Computed values

Calculations on the band of the antisymmetric C-H stretch of CH3 bonded to N (the highest in wavenumber of 3 such; 2 modes per cell) at the reacting site after the step Ta(NMe2)5 → Ta(NMe2)4* + NMe2* on clean Ru(0001) surface (cell area 1.0 nm²) with rev-vdW-DF2 (remark: not checked against measurements; the product may have lower forms) yield an IR intensity per cell from the dynamic dipole normal to the surface of 1.5 km/mol.
Calculations on the band of the torsion of OH2 bonded to Al (mixed with the Al-O stretch of OH bonded to Al; one mode per cell) on (0001) surface of AlN with three quarters of the outermost aluminum atoms bonded to OH and the remainder to H2O (cell area 1.0 nm²) with rev-vdW-DF2 (remark: not checked against measurements; the slab has an unscreened polarization field) yield an IR intensity per cell from the dynamic dipole normal to the surface of 30 km/mol.
Calculations on the band of the Si-O stretch of OH bonded to Si (mixed with the bend of OH bonded to Si; motion of the slab's own bonds; 7 modes per cell) at the reacting site after the step O-MoOCl3* + NH3 → O-MoOCl2(NH2)* + HCl (earlier: MoOCl4 binds at O-H and loses Cl as HCl) on SiO2(101) (α-cristobalite, 4.9 single silanols/nm²) (cell area 1.6 nm²) with r2SCAN+rVV10 (remark: not checked against measurements; the product may have lower forms) yield an IR intensity per cell from the dynamic dipole normal to the surface of 300 km/mol.
With r2SCAN+rVV10, we obtain for the band of the wag of NH2 bonded to two Si (one mode per cell) at the reacting site after the step N-MoF5* + N2H4 → N-MoF4(NHNH2)* + HF (earlier: MoF6 binds at N-H and loses F as HF; one surface proton had also moved) on β-Si3N4(0001) with 6.0 NH2 and 6.0 NH per nm² (1.5 nm² cell) (remark: not checked against measurements; the product may have lower forms) an IR intensity per cell from the dynamic dipole normal to the surface of 4.8 km/mol.
Calculations on the band of the Co-C stretch of CH bonded to two C and Co (one mode per cell) at the reacting site after the step CoCp(CO)2 → Co(C5H5)(CO)* + CO* on clean Mo(110) surface (cell area 1.1 nm²) with rev-vdW-DF2 (remark: not checked against measurements; the product may have lower forms) yield an IR intensity per cell from the dynamic dipole normal to the surface of 0.1 km/mol.
Calculations on the band of the antisymmetric deformation of CH3 bonded to Si (mixed with the antisymmetric deformation of CH3 bonded to N; 7 modes per cell) at the reacting site after the step SiMe3(NMe2) → SiMe3* + NMe2* on clean monoclinic ZrO2(-111) surface (cell area 1.3 nm²) with rev-vdW-DF2 (remark: not checked against measurements; the product may have lower forms) yield an IR intensity per cell from the dynamic dipole normal to the surface of 5.9 km/mol.
With rev-vdW-DF2, we obtain for the band of the Si-O stretch of OH bonded to Si (2 modes per cell) at the reacting site before the step O-H* + O-MoO2Cl* → (O)2MoO2* + HCl (earlier: MoO2Cl2 binds at O-H and loses Cl as HCl) on Si(100)-(2×1), with one OH and one H on each dimer, and every OH on the same side of the row (1.2 nm² cell) (remark: not checked against measurements) an IR intensity per cell from the dynamic dipole normal to the surface of 33 km/mol.
With DFT-PBEsol, we obtain for the band of the symmetric Rh-O stretch of O bonded to three Rh (2 modes per cell) at the reacting site after the step O2 → O* + O* (O2 dissociates at its O-O bond) on clean Rh(111) surface (cell area 1.0 nm²) (remark: not checked against measurements; the product may have lower forms) an IR intensity per cell from the dynamic dipole normal to the surface of 9.2 km/mol.
With rev-vdW-DF2, we obtain for the band of the Si-O stretch of O bonded to Hf and Si (one mode per cell) at the reacting site after the step O-H* + SiMe3(NMe2) → O-SiMe3* + HNMe2 on amorphous HfO2 surface with 6.7 OH groups per nm² (cell area 1.2 nm²) (remark: not checked against measurements; one small patch, and a learned potential made the glass; the product may have lower forms) an IR intensity per cell from the dynamic dipole normal to the surface of 240 km/mol.
Calculations on the band of the bend of SiH bonded to two Ge and Si (mixed with the twist of SiH2 bonded to C and Si; 3 modes per cell) at the reacting site after the step SiH3CH3(g) → SiH2CH3* + H* (at the two atoms of one dimer (bare Si and bare Si)) on clean Si0.5Ge0.5(001) with the 2×1 reconstruction (cell area 2.5 nm²) with r2SCAN+rVV10 (remark: not checked against measurements; the product may have lower forms) yield an IR intensity per cell from the dynamic dipole normal to the surface of 0.4 km/mol.
With rev-vdW-DF2, we obtain for the band of the C-H stretch of CH bonded to two C (one mode per cell) at the reacting site after the step RuCp2 → Ru(C5H5)* + C5H5* on bare Cu(111) (0.9 nm² cell) (remark: not checked against measurements; the product may have lower forms) an IR intensity per cell from the dynamic dipole normal to the surface of 0.0 km/mol.
With DFT-PBEsol, we obtain for the band of the antisymmetric C-H stretch of CH3 bonded to N (the lower in wavenumber of 2 such; one mode per cell) at the reacting site after the step SiMe3(NMe2) → SiMe3* + NMe2* on pristine hexagonal La2O3(0001) (cell area 1.2 nm²) (remark: not checked against measurements; the product may have lower forms) an IR intensity per cell from the dynamic dipole normal to the surface of 17 km/mol.
Calculations on the band of the umbrella of CH3 bonded to C (2 modes per cell) at the reacting site before the step O-AlMe(OiPr)* + H2O → O-Al(OH)(OiPr)* + CH4 (earlier: AlMe2(OiPr) monomer binds at O-H and loses Me as CH4) on amorphous InGaZnO4 surface with 6.9 OH groups per nm² (cell area 1.2 nm²) with DFT-PBEsol (remark: not checked against measurements; one small patch, and a learned potential made the glass) yield an IR intensity per cell from the dynamic dipole normal to the surface of 6.0 km/mol.
With r2SCAN+rVV10, we obtain for the band of the wag of NH2 bonded to Ga and Hf (one mode per cell) at the reacting site after the step N-H* + HfCl4 → N-HfCl3* + HCl on GaN(10-10) with 1 ML NH2 atop surface Ga and 1 ML H atop surface N (one per site) (cell area 1.0 nm²) (remark: not checked against measurements; the product may have lower forms) an IR intensity per cell from the dynamic dipole normal to the surface of 24 km/mol.
Calculations on the band of the symmetric N-C stretch of CH3 bonded to N (3 modes per cell) at the reacting site after the step Ge-H* + Hf(NMe2)4 → Ge-Hf(NMe2)3* + HNMe2 on H-terminated Ge(111) (one H per surface Ge atom) (cell area 1.2 nm²) with DFT-PBEsol (remark: not checked against measurements; the product may have lower forms) yield an IR intensity per cell from the dynamic dipole normal to the surface of 8.0 km/mol.
With DFT-PBEsol, we obtain for the band of the umbrella of CH3 bonded to Si (3 modes per cell) at the reacting site after the step O-H* + SiMe3(NMe2) → O-SiMe3* + HNMe2 on GaAs(110) with 1 ML OH atop surface Ga and 1 ML H atop surface As (one per site) (cell area 1.4 nm²) (remark: not checked against measurements; the product may have lower forms) an IR intensity per cell from the dynamic dipole normal to the surface of 14 km/mol.